- CdSnSSe [Pmm2, orthorhombic]: LDA density of states within about 0.2 eV of the Fermi energy 0.271 states/eV per atom
- Fe2ZrSn2 [I4/mmm]: LDA density of states within about 0.2 eV of the Fermi energy 0.710 states/eV per atom, near-EF spin polarization -46.58 %, highest spin magnetic moment among all atomic sites 2.618 μ_B
- CuPo [F-43m]: r²SCAN density of states within about 0.2 eV of the Fermi energy 0.728 states/eV per atom, ⟨vF⟩ 6.457 10⁵ m/s
- BaOsN3 [Pmc2_1, orthorhombic]: r²SCAN density of states within about 0.2 eV of the Fermi energy 0.173 states/eV per atom